Computed values

Q: What does r2SCAN meta-GGA give for Li11(PO4)4 (P21/m) (remark: the magnetic order is undecided)?
A: The maximum local magnetic moment is 0.35 μ_B, the spontaneous magnetization is 0.04 T and the energy advantage of parallel spin alignment over the best alternative arrangement is 0.0 meV per magnetic atom.

Q: What does r2SCAN meta-GGA give for a neutral S vacancy in NaBa3SiS3 (I-43m)?
A: The net moment change per monovacancy (ΔM_vac) is 0.67 μ_B.